With r2SCAN, we obtain for HfTi6Bi [Amm2] an abs(CQ) for Bi of 95.8 MHz and a highest nuclear quadrupole resonance frequency of bismuth of 15.9 MHz.